Calculated properties

In2BiSbO8 (Immm) by LDA (remark: doubtful: it includes the strain energy of another functional's geometry) → mixing energy relative to InBiO$_4$ and InSbO$_4$ in the Cmmm structure 1.844 meV/atom